1. Rb4Zn9Sb14 (space group P23), (210) surface: r2SCAN surface energy γ 0.34 J m-2
2. Ag6O8(SO4) (space group F-43m), (110) surface: r2SCAN surface energy γ 0.32 J m-2
3. La₄Al₄Ge₆Si₁₂O₁₃ (space group Immm, orthorhombic), (107) surface: r2SCAN (remark: may be polar) surface energy γ 1.67 J m-2
4. LiBa4Ge2ON5 (space group P1), (10-1) surface: r2SCAN surface energy γ 0.56 J m-2
5. BaAl₂Sb₄ (space group C2/m, monoclinic), (100) surface: r2SCAN+rVV10 (remark: may be polar) surface energy γ 0.63 J m-2
6. LiBiS2 (space group I41/amd), (100) surface: r2SCAN surface energy γ 0.21 J m-2
7. HfTe (space group P-6m2, hexagonal), (11-20) surface: r2SCAN surface energy γ 1.08 J m-2
8. ordered MgSe₀.₇₅S₀.₂₅ (space group R3m, rhombohedral), (10-14) surface: r2SCAN+rVV10 (remark: may be polar) surface energy γ 1.05 J m-2